Computed values

| Formula | Space group | System | Theory | Result | experiment |
|---|---|---|---|---|---|
| rock-salt CsBr | Fm-3m | -1.5% biaxial strain in the (001) plane | PBE | density 3.596 g/cm³; mean distance to the nearest neighbour 3.638 Å; shortest distance from Cs to its first shell of neighbours 3.638 Å; longest distance from Cs to its first shell of neighbours 3.712 Å; strain normal to the (001) plane 0.511 % | unstrained CsBr (Pm-3m): density = 4.44 g/cm³ (Tl-activated scintillator) |
| HfCrN2 | Pmm2 | - | PBEsol | density 11.00 g/cm³; mean distance to the nearest neighbour 2.107 Å; lattice constant a 2.755 Å; lattice constant b 2.878 Å; lattice constant c 4.921 Å; mean distance from the Hf site to its 6 nearest neighbours 2.198 Å | - |